Simulation summary

We ran SevenNet-0 (machine-learned potential) on intermetallic TiPt₄Au₄ in Cm and found that its transverse speed of sound in a polycrystal is 1.203 km/s and its elastic Debye temperature is 159.8 K.
When Y₃In₃Se₅S in Cm is calculated with PET-OMat-S (machine-learned potential), the transverse speed of sound in a polycrystal is 1.792 km/s and the elastic Debye temperature is 194.5 K.
When Ti₃VB₄ (titanium vanadium boride) in Cm is calculated with MACE-MPA-0 (machine-learned potential), the transverse speed of sound in a polycrystal is 6.059 km/s and the elastic Debye temperature is 918.0 K.
When intermetallic Zr₃Sc₅Fe₂Co₆ in C2 is calculated with MACE-MPA-0 (machine-learned potential), the transverse speed of sound in a polycrystal is 2.900 km/s and the elastic Debye temperature is 386.5 K.